Computed values

formula & symmetry & method & formation energy from the elements [eV/atom] \\
\hline
LuNi4Sn & F-43m & PBE & -0.39 \\
CrNbF6 & P4/mmm & r2SCAN+U & -2.97 \\